First-principles data

A surface Zn atom (bonded to 3 O, and to O of the adsorbate; 1.2 Å below the adsorbate-free surface's top heavy atom) beside the adsorbed product of the step O-H* + AlMe2(OiPr) → O-AlMe(OiPr)* + CH4 on (0001)-oriented wurtzite-phase ZnO, surface-hydroxylated to 5.6 bridging OH groups/nm² (adsorption density 0.92 nm⁻²) was studied in HSE06 ΔSCF on r2SCAN+rVV10 geometries (remark: its lab check passed, but had no case like this; the slab has an unscreened polarization field; the slab's own field lowers the top's lines by roughly 0.2 eV against the substrate's; its calibration, in a metal, may not carry over; the product may have lower forms), where its Zn 2p3/2 binding energy (referenced to the vacuum level of the adsorbate-free surface, calibrated to one measured line) equals 1024.57 eV.